DFT results

Task: estimate the r2SCAN result for the ScN (211) surface (space group Fm-3m) (15.6 Å slab model cleaved across an interlayer gap of 0.92 Å, relaxed with (1×1) periodicity, each face ending in Sc and N, N atom 2.32 Å deeper than the atom nearest the vacuum) (remark: may depend on the slab's thickness).
Answer: outward relaxation relative to the bulk-terminated position -0.03 Å, lateral atomic relaxation from the bulk-truncated position 0.06 Å, net Bader charge -1.84 e and minimum N-Sc distance 2.169 Å

Task: estimate the r2SCAN on r2SCAN+rVV10 geometries result for the reaction Ge-S + HCl → Ge-Cl + H-S of one molecule with one Ge-S bond in GeS2 in non-crystalline form (attack on Ge bonded to 4 S, cleaving one typical 2.22 Å bond to S that bridges 2 Ge at 106°) (remark: the same calculation in r2SCAN+rVV10 missed its lab check on reaction energies; a learned potential made the glass).
Answer: reaction energy relative to the gas-phase molecule and the pristine glass (negative = exothermic) 0.40 eV

Q: What does PBEsol on rescaled r2SCAN geometries give for the O-S pair (both atoms off-center substitutionals on Ir sites) in Ir (space group Fm-3m) (108-site cell, pair separation 5.41 Å (lattice sites 4.72 Å apart), no host neighbours in common, CN(O–Ir) = 3, CN(S–Ir) = 4) (remark: the same calculation in r2SCAN missed its lab check on indium's pairs in Cu and Ag; may include binding to the vacancies beside the guests)?
A: The binding energy (positive for attraction) is 0.015 eV.

Q: What does r2SCAN+rVV10//rev-vdW-DF2 give for Si2H6 adsorbed on Co/Si-terminated CoSi(100) precovered with 3.4 CO per nm² (1.17 nm² cell) (remark: the same calculation in rev-vdW-DF2 missed its lab check on clean surfaces; it may split as it lands; the slab's lower magnetic state isn't used)?
A: The surface binding energy of the adsorbate, Eb (negative if bound) is -2.60 eV.

Task: estimate the transition-state theory on RPBE//r2SCAN+rVV10 result for the reaction SiHCl2* → SiCl2* + H* (decomposition of an adsorbed fragment; the group's H moves to a surface Ge atom that is bonded to its site, and its Si atom bonds to a surface Ge atom that is bonded to its site) at neighbouring atoms of two dimers in one row (Ge-SiHCl2 and Ge-H) on (001)-(2×1) surface of Ge, clean away from the reaction site (2.56 nm² surface cell) (remark: r2SCAN+rVV10 missed its lab check on barriers; the reference surface relaxed to a lower form).
Answer: log10 of the rate constant in s⁻¹ at 300 °C 5.6, log10 of the rate constant in s⁻¹ at 400 °C 6.7 and log10 of the rate constant in s⁻¹ at 500 °C 7.5

Q: What does HSE06 give for an O atom in an interstitial position near the boundary between monoclinic HfO2(001) and amorphous SiO2 (0.3 Å into the monoclinic HfO2 from interface 2, bonded to 2 Si at charge +2, bonded to 2 Si at charge -2) (remark: one site in one model; the defect moves or rebonds away from this site)?
A: The net spin magnetic moment in charge state 0 is 0.00 μB, the d(O–Si), shortest bond of the O atom, q = 0 is 1.606 Å and the IAO atomic charge of O for the defect in charge state 0 is -0.92 e.

Q: What does r2SCAN+rVV10 on rescaled rev-vdW-DF2 geometries give for a layer of atomic hydrogen on the (10-10) surface of ruthenium (10.1 H/nm²) (remark: the same calculation in rev-vdW-DF2 missed its lab check on pure metals)?
A: The integral adsorption energy per H atom relative to ½ H2(g), negative if exothermic is -0.65 eV.

Q: What does PBEsol give for diffusion of Ta-site Pt via Ta vacancies in θ-TaN (path: the lowest for long-range travel within one plane) (remark: not checked against measurements)?
A: The minimum eigenvalue of ΔPij = Pij(saddle) − ⟨Pij(ground state)⟩, averaged over orientations, P being the elastic dipole tensor (positive for expansion) is -0.1 eV, the ΔP2 (ΔP1 ≤ ΔP2 ≤ ΔP3), principal values of the saddle-point elastic dipole minus the orientation-averaged ground-state dipole, positive = expansive is 1.6 eV and the ΔP_max, largest principal elastic dipole of the transition state after subtracting the orientation-averaged ground-state dipole (positive for dilatation of the crystal) is 15.3 eV.

Q: What does r2SCAN give for Mg on Ti's site in anatase TiO2 (space group I41/amd) (net spin 2 μB at charge +2 and 1 μB at charge +1) (remark: the same atoms are lower as another defect; one charge would lose its carrier to a band; from an extrapolated curve; such values missed their lab check)?
A: The Franck–Condon relaxation energy in charge state +2 after a vertical transition from charge state +1 is 0.81 eV and the S (q = +2, from the q = +1 geometry) is 20.

Task: estimate the HSE06 result for the Cl dopant at the O site of amorphous In-Ga-O with cation ratio In:Ga = 1:1 (remark: a learned potential made the glass; not checked against measurements; the sites that gave a value needn't be typical).
Answer: standard deviation over sites of the Fermi level, counted upwards from the conduction band minimum, at which the ion takes two electrons and parts into a neutral O vacancy and a distant ion (charge +1) 0.38 eV

Q: What does HSE06 give for Al on Ga's site next to Mg on Ga's site in beta-Ga2O3 (space group C2/m) (charge +1, spin 1, on the Ga site with 6 O at a mean 2.00 Å and the Ga site with 6 O at a mean 2.00 Å, about C1 symmetry, nucleus: Ga with 6 O at 1.93 to 2.11 Å, 2.11 Å from the atom with the most spin) (remark: the isotropic part lacks core polarization)?
A: The smallest-magnitude principal value of the ⁶⁹Ga hyperfine tensor is -19.0 MHz, the middle principal value of A(⁶⁹Ga) by magnitude is -19.4 MHz and the largest-magnitude principal value of the ⁶⁹Ga hyperfine tensor is -19.7 MHz.

Q: What does BEEF-vdW on rev-vdW-DF2 geometries give for an ordered monolayer of the sulfonic acid C12H26O3S (R-SO3H → RSO3* + H*, R = dodecyl, H* on a surface anion) on bare tetragonal SrTiO3(001), SrO-ended (remark: not checked against measurements; a small difference, which magnifies errors)?
A: The reaction energy ΔEr per molecule inserted into the monolayer (from 2.20 to 3.30 molecules/nm², negative if downhill) is -3.1 eV and the reaction energy ΔEr per molecule inserted into the monolayer (from 3.30 to 4.95 molecules/nm², negative if downhill) is -1.9 eV.